DFT results

| Formula | Symmetry | Functional | ε_∞ | Refractive index | Birefringence | Normal-incidence reflectivity from ε_∞ | Electronic polarizability volume [Å³ per formula unit] |
|---|---|---|---|---|---|---|---|
| ZnCoTeO₆ | No. 163 | HSE | 5.36 | 2.32 | 0.444 | 0.157 | 13.4 |
| Sr₄CoTiO₈ | No. 65 | HSE | 4.89 | 2.21 | 0.064 | 0.142 | 24.6 |